First-principles data

Formula & Symmetry & Case & Functional & Remark & Result \\
\hline
V$_2$CoNiSi$_2$ & R$\bar{3}$m, No. 166 & - & GGA-PBEsol & - & density of states within about 0.2 eV of the Fermi energy 0.929 states/eV per atom; electron spin polarization in an energy window around E$_F$ 48.76 %; isotropic shear modulus μ (Hill approximation) 59.74 GPa; Hill-averaged Young's modulus 161.7 GPa; elastic stiffness coefficient c$_{11}$ 246.5 GPa; elastic stiffness coefficient c$_{12}$ 152.5 GPa \\
CdI2-type SiS$_2$ & - & substitutional vanadium on the Si site, site fraction 1/9 & r²SCAN & doubtful: it includes the strain energy of another functional's geometry & substitution energy -0.5 eV \\
Ru$_2$RhNi$_2$Al$_5$ & P4mm, No. 99 & neutral point defect V$_{Ru}$ (14-fold site), supercell size: 40 atoms & GGA-PBEsol & - & density of states within about 0.4 eV of the Fermi energy 0.427 states/eV per atom \\
NiWP$_2$ & P6$_3$/mmc, No. 194 & - & r²SCAN & - & unit-cell edge length a 3.332 Å; lattice parameter c 11.17 Å; D$_{calc}$ 9.417 g/cc; average nearest-neighbor distance ⟨d$_{NN}$⟩ 2.339 Å; shortest interatomic distance 2.299 Å \\